First-principles data

thermal ALD of Mo on Mo(110) from MoBr4, then (CH3)3CNH2 (doses: 10 Pa for 2 s then 100 Pa for 10 s, with 5 s purges) was studied in a mean-field microkinetic model on r2SCAN+rVV10//rev-vdW-DF2 (worse than guessing on published processes) (remark: this model missed its lab check; no growth of Mo, with solid MoBr2 favoured; that may be false, as this functional puts deposition too far uphill), where its net Mo atom uptake per ALD cycle at 100 °C equals 0.00 atoms/nm². Within a mean-field microkinetic model on RPBE//rev-vdW-DF2 (worse than guessing on published processes), thermally activated (plasma-free) ALD of Mo3Si on Mo3Si(110) with Si termination, half-cycles in the order MoO2Cl2, SiH3CH3 (doses: 10 Pa for 2 s then 100 Pa for 10 s, with 5 s purges) (remark: this model missed its lab check; some by-products' volatility is assumed; saturation is unsure, as dense layers rebuild the surface; no growth of Mo3Si, with solid SiO2 favoured; that may be false, as this functional puts deposition too far uphill) is found to have a net Mo atom uptake per ALD cycle at 300 °C of 0.00 atoms/nm², a net Si atom uptake per ALD cycle at 300 °C of 0.00 atoms/nm², a net Mo atom uptake per ALD cycle at 400 °C of 0.022 atoms/nm² and a net Si atom uptake per ALD cycle at 400 °C of 0.044 atoms/nm². Within a mean-field microkinetic model on optB88-vdW//rev-vdW-DF2 (worse than guessing on published processes), the thermal ALD cycle MoF5 → purge → SiH4 → purge for MoSi2 on Si-terminated MoSi2(112) of the tetragonal phase (doses: 10 Pa for 2 s then 100 Pa for 10 s, with 5 s purges) (remark: this model missed its lab check; growth from the precursor alone may be false; saturation is unsure, as dense layers rebuild the surface; unlimited, CVD-like growth from an endless supply of gas, off the film's composition) is found to have a net Mo atom uptake per ALD cycle at 100 °C of 160 atoms/nm² and a net Si atom uptake per ALD cycle at 100 °C of 0.00 atoms/nm².